Computed values

initially bare Al(111), after adsorbing 10.9 Br per nm², reaction HBr(g) → Br(surface) + 1/2 H2(g), 0.83 nm² cell by rev-vdW-DF2//r2SCAN+rVV10 (remark: r2SCAN+rVV10 missed its lab check; a rebuilt layer, which a real surface needn't reach) => average ΔE of reaction over the coverage range from zero to the present coverage -1.34 eV
the reaction BN(C(CH3)(NCH3))(CH3)* → Me-amd* + B* on Rh(111), Me-amd: N,N'-dimethylacetamidinate by harmonic transition-state theory on rev-vdW-DF2 (remark: this method missed its lab check on barriers) => log10 of the rate constant of the forward reaction in s⁻¹ at 200 °C -2.3, log10 of the rate constant of the forward reaction in s⁻¹ at 300 °C 0.3, log10 of the rate constant of the forward reaction in s⁻¹ at 400 °C 2.2, log10 of the reverse rate coefficient in s⁻¹ per surface site at 300 °C, for unit coverages of the reacting species 8.6
the gas-phase dissociation CH2=CMeCOOMe⁺ → CH3C(CH2)C(O)OCH2 + H⁺, parent molecule: methyl methacrylate by ωB97M-V//ωB97X-D3(BJ) (remark: not checked against measurements; a structure keeps a stray imaginary mode) => ΔE of dissociation at 0 K 8.23 eV
InGaZnO4 in a low-density amorphous state at 5.53 g/cm³, O atom (bonded to 2 In and 1 Ga; 3.36 Å from the defect) at an O vacancy holding two H (charge 0; as two H on metals; the missing O was bonded to 1 In and 2 Ga; nearest metals Ga at 1.6 Å, In at 2.2 Å, Ga at 2.5 Å, Zn at 2.9 Å and Ga at 3.6 Å) by LAK on r2SCAN geometries (remark: such values missed their lab check; a learned potential made the glass) => ¹⁷O quadrupole coupling C_Q (eQV_zz/h) 4.36 MHz
Zn/Ta co-substituted wurtzite AlN with cation-site fractions of 16.7% Zn and 8.33% Ta, zero stress, one Al36Zn8Ta4N48 special quasirandom structure (SQS), single-domain by LDA (remark: the same calculation in r2SCAN+rVV10 missed its lab check) => piezoelectric tensor component d33 7.8 pm/V, piezoelectric tensor component d31 -3.1 pm/V, piezoelectric tensor component d15 -3.3 pm/V, effective d33,f of a film clamped by its substrate, along c 5.45 pm/V
surface reaction CH3NH_ads → CH3N_ads + H_ads on Ti5Si3(0001), Si/Ti termination by r2SCAN+rVV10//rev-vdW-DF2 (remark: not checked against measurements; run without spin, with rev-vdW-DF2's change with spin added; the program warned about an electronic state) => ΔE of reaction with adsorbates at infinite separation -2.00 eV
isolated neutral Cu–Sr atom pair, interaction energy as a fraction of the bare internuclear repulsion, lowest state identified by scalar-relativistic r2SCAN (remark: not checked against measurements) => interatomic screening function at 1.2 Å separation 0.00345, interatomic screening function at 1.3 Å separation 0.00238, interatomic screening function at 1.4 Å separation 0.00163, interatomic screening function at 1.5 Å separation 0.00111, interatomic screening function at 1.6 Å separation 0.000752, interatomic screening function at 1.8 Å separation 0.000297
(benzene)(1,3-cyclohexadiene)ruthenium adsorbed on α-cristobalite SiO2(101) with 2.4 OSiMe3 and 2.4 OH per nm², non-dissociative adsorption, θ = 0.61 nm⁻² by r2SCAN+rVV10 (remark: one of several forms of this termination) => net charge of the adsorbed species by Bader partitioning 0.00 e, vacuum level shift ΔE_vac due to adsorption -0.08 eV
cadmium telluride (No. 216), (110) APB with an in-plane rigid-body translation, after a lateral shift from the ideal structure by PBEsol on r2SCAN geometries (remark: not checked against measurements) => planar fault energy 268 mJ/m²
clean a-Al2O3 slab, surface O atom (bonded to 2 Al, and to Si of the adsorbate; 0.3 Å below the adsorbate-free surface's top heavy atom; one of 2 alike) beside reacted SiCl4 (split into Cl2Si (on O) and 2 × Cl (on Al)), θ = 0.90 nm⁻² by HSE06 ΔSCF on r2SCAN+rVV10 geometries (remark: its lab check passed, but had no case like this; one small patch, and a learned potential made the glass; other products may be lower) => EB(O 1s) (adsorbate-free surface E_vac = 0, calibrated to one experimental line) 538.56 eV, XPS chemical shift of O 1s from the substrate component 1.73 eV
product complex of the gas-phase reaction C6H5NH2 + Si(OH)3(Si(OH)3) → SiH(OH)3 + Si(OH)3(NHC6H5), singlet; second reactant: a molecular model of an oxygen vacancy, which is an Si-Si bond; surface modeled: silica by ωB97X-D3(BJ) => d(H–N) for the bond broken by the reaction 3.16 Å, Mayer bond order of the reaction's scissile H–N bond 0.00, Si···Si separation for the bond broken by the reaction 3.95 Å, Mayer bond order of the breaking Si–Si bond 0.00, separation of the hydrogen and silicon atoms between which the reaction forms a bond 1.47 Å, MBO of the H–Si bond that forms in the reaction 0.96
CuAu-I ordered GaInAs2 (No. 115), Ir_{Ga} defect, N↑ − N↓ equivalent to 1 μB at q = +1 and 2 μB at q = 0 by HISS (remark: the spin is unsure; such values missed their lab check) => relaxation energy in charge state +1, from the equilibrium geometry of charge state 0 0.18 eV, Huang–Rhys S of the final charge state +1 after a vertical transition at the geometry of charge state 0 13, effective phonon energy ħΩ in charge state +1, along the +1/0 configuration coordinate 13 meV, relaxation energy in charge state 0, from the equilibrium geometry of charge state +1 0.18 eV, Huang–Rhys S of the final charge state 0 after a vertical transition at the geometry of charge state +1 13, effective phonon energy ħΩ in charge state 0, along the +1/0 configuration coordinate 13 meV